DFT results

Q: What does DFT (r2SCAN) give for Co2NiPt [I-4m2]?
A: The reflectance (450 nm) is 65 %, the reflectance (550 nm) is 64 %, the reflectance (633 nm) is 64 % and the reflectance (650 nm) is 65 %.